Computed values

With DFT (LDA), we obtain for substitutional Sb on the Se site (Sb_{Se}) (next to 4 Ca and 1 Sn) in Ca₂SnSe₄ [Pbam] (sublattice concentration 1/16) (remark: doubtful: it includes the strain energy of another functional's geometry) an energy of substitution of 2.9 eV.

With DFT-r2SCAN, we obtain for Ta substituting for Al in rhombohedral BiAlO3 [R3c] (1 in 8) an energy of substitution of 2.6 eV.

With optB88-vdW, we obtain for Pb substituting for Tl (6-fold site) in Nb2Tl5S4Cl9 [Immm] (1 in 10) an energy of substitution of 1.0 eV.

With DFT-PBEsol, we obtain for substitutional Sb on the Si site (Sb_{Si}) in Sc₃MnAl₃Si₂ [P31m] (sublattice concentration 1/6) (remark: not the ground state) an energy of substitution of 0.5 eV.